{"formula": "BaAgSi", "sg": "P213", "case": "(001) surface, 10.2 Å film", "xc": "DFT-PBEsol", "DOS within ~0.2 eV of E_F [states/eV per atom]": 0.595}
{"formula": "NbRhSb", "sg": "F-43m", "case": "(110) surface, 6.5 Å film", "xc": "DFT (r2SCAN)", "remark": "doubtful", "DOS within ~0.2 eV of E_F [states/eV per atom]": 0.362, "largest single-site spin moment (m_max) [μB]": 0.231}
{"formula": "Mn2CoSn", "sg": "F-43m, No. 216", "xc": "DFT (r2SCAN)", "DOS within ~0.2 eV of E_F [states/eV per atom]": 0.852, "Fermi velocity averaged over the Fermi surface [10⁵ m/s]": 2.966, "spin polarization P close to the Fermi level [%]": -58.74, "largest single-site spin moment (m_max) [μB]": 3.511}
{"formula": "PdNi2Al3", "sg": "P4/mmm, No. 123", "case": "(110) facet, 10.3 Å film", "xc": "HSE03", "DOS within ~0.2 eV of E_F [states/eV per atom]": 0.337}
{"formula": "Rh5Al", "sg": "Cmmm, No. 65", "xc": "DFT (r2SCAN)", "DOS within ~0.2 eV of E_F [states/eV per atom]": 1.078}
{"formula": "ZrAsS", "sg": "Immm", "case": "(100) surface, 3.6 Å film", "xc": "DFT (LDA)", "DOS within ~0.2 eV of E_F [states/eV per atom]": 0.177}
{"formula": "Fe2ZnAl", "sg": "I-4m2, No. 119", "case": "(100) facet, 5.4 Å film", "xc": "DFT-PBEsol", "DOS within ~0.2 eV of E_F [states/eV per atom]": 0.731, "largest single-site spin moment (m_max) [μB]": 2.462}
{"formula": "Pd3CuIn2", "sg": "P4/mmm, No. 123", "case": "(110) facet, 9.2 Å film", "xc": "rev-vdW-DF2", "DOS within ~0.2 eV of E_F [states/eV per atom]": 0.449}